First-principles data

CoSi₂ in Fm-3m, cleavage along a (111) plane decorated with H interstitials, CaF2-type structure, H areal density 2.05 nm⁻² or 1 per 4 in-plane primitive cells, neutral supercell, cut between layers spaced 1.53 Å, Si outermost on both faces / RPBE on rescaled r2SCAN geometries (remark: not checked against measurements; the guest affects this cut only indirectly) / change in unrelaxed cleavage energy per H atom with respect to the pristine crystal: -0.12 eV / maximum traction under rigid separation (estimated at the r2SCAN peak-traction opening): 25.2 GPa / relative shift of the maximum traction from the pure-crystal value, estimated at the opening of maximum traction in r2SCAN: 0.0 %